First-principles data

Q: What does PET-OMAD-S (machine-learned potential) give for Al4As3Bi (Amm2)?
A: The B0 is 59 GPa.

Q: What does r2SCAN+D3(BJ) give for ZrSnS2Te2 (P3m1)?
A: The B0 is 30 GPa.